DFT results

HISS run on hafnium oxide in Pca2₁, Oᵢ defect, N↑ − N↓ equivalent to 1 μB at q = +1 and 0 μB at q = 0 (remark: one charge is never the lowest (negative U); such values missed their lab check) finished: vertical emission energy if radiative (electron capture at charge +1) = 4.23 eV, vertical photoionization energy (hole release from charge +1) = 2.74 eV
HISS run on c-silicon, (Zn_Si–Oᵢ) defect complex, total magnetic moment 0 μB for q = 0 and 1 μB for q = -1, metastable configuration at q = 0 (remark: such values missed their lab check) finished: vertical emission energy if radiative (electron capture at charge 0) = 0.16 eV, vertical photoionization energy (electron release from charge -1) = 0.95 eV, vertical emission energy if radiative (hole capture at charge -1) = 0.48 eV, vertical photoionization energy (hole release from charge 0) = 1.27 eV